First-principles data

Crystal & Symmetry & Case & Theory & Magnetic moment of Y in the lowest-energy state [μ_B] & Relaxation volume Ω_rel of the lowest-energy state [Å³] & Shortest Y-Ni distance in the lowest-energy state [Å] & Shortest Y-Al distance in the lowest-energy state [Å] \\
\hline
NiAl & Pm-3m & Y migration by the vacancy mechanism, starting from Y on Ni's site and a vacancy of Ni, whose lowest pair has Y moved to Al's site & DFT (r2SCAN) & 0 & 17.5 & 2.58 & 2.84 \\